Calculated properties

Compound	Symmetry	System	Functional	Result
ZrAuCu4	P6/mmm	-	r2SCAN+SOC	density of states within about 0.2 eV of the Fermi level 0.484 states/eV per atom
HfNiCuIn	F-43m	-3% biaxial strain parallel to (001)	MS0	density of states within about 0.2 eV of the Fermi level 0.402 states/eV per atom; mean Fermi velocity 4.381 10⁵ m/s; energy relative to the unstrained cell 13.43 meV/atom; mean in-plane stress, positive in tension -5.006 GPa
CoIrGe2	Pmn21	+1% uniaxial strain along [010]	MS-PBEl	density of states within about 0.2 eV of the Fermi level 0.681 states/eV per atom
SnGe3	R3m	+1.5% biaxial strain in the (0001) plane	HSEsol	density of states within about 0.2 eV of the Fermi level 0.033 states/eV per atom